Simulation summary

Q: What does r²SCAN give for C_O in orthorhombic ordered Mg0.5Zn0.5O in Pmc2_1 (an ordered alloy, on the 2a site with 2 Mg + 2 Zn neighbours at a mean 1.98 Å)?
A: The Bader charge of the C atom (defect charge +6) is 2.32 e, the Bader charge of the C atom (defect charge +4) is 1.24 e, the Bader charge of the C atom (defect charge +3) is 1.24 e, the Bader charge of the C atom (defect charge +2) is 1.17 e, the Bader charge of the C atom (defect charge 0) is -1.28 e and the Bader charge of the C atom (defect charge -1) is -1.70 e.